Q: What does PBEsol at r2SCAN's lattice give for the N–Si complex (N_O–Si_Zr) in m-zirconium(IV) oxide (charge -1, at a 4-fold site of O, C1 symmetry, local vibrational mode: the 3rd highest of 3, shared by the defect's Si and N) (remark: its lab check passed, but had no case like this; may lie within the host's longitudinal optical band)?
A: The mode frequency (harmonic) is 794 cm⁻¹.

Q: What does rev-vdW-DF2 give for the band of the C-O stretch of CO bonded to Ru (the lower in wavenumber of 2 such; one mode per cell) at the reacting site after the step Ru(dmbd)(CO)3 → Ru(dmbd)(CO)2* + CO (dmbd = 2,3-dimethylbutadiene) on β-Si₃N₄(0001) with surface densities of 6.0 nm⁻² for NH₂ and 6.0 nm⁻² for NH (lateral cell size 1.5 nm²) (remark: such values missed their lab check in r2SCAN+rVV10; the product may have lower forms)?
A: The harmonic normal-mode frequency is 1890 cm⁻¹.

Task: estimate the RPBE at r2SCAN's lattice result for N on O's site next to a vacancy of O in rutile GeO2 (space group P42/mnm) (charge +1, nearly C2v symmetry, local vibrational mode: the only one) (remark: its lab check passed, but had no case like this).
Answer: mode frequency (harmonic) 932 cm⁻¹

Q: What does r2SCAN+rVV10 give for the band of the bend of OH bonded to two Ir (2 modes per cell) at the reacting site after the step H2O → OH* + H* (H2O dissociates at a bond to H) on bare (111)-oriented Ir (lateral cell size 1.0 nm²) (remark: such values missed their lab check in r2SCAN+rVV10; the product may have lower forms)?
A: The intensity-weighted mean harmonic frequency is 764 cm⁻¹ and the harmonic vibrational frequency upon H-to-D isotopic substitution is 569 cm⁻¹.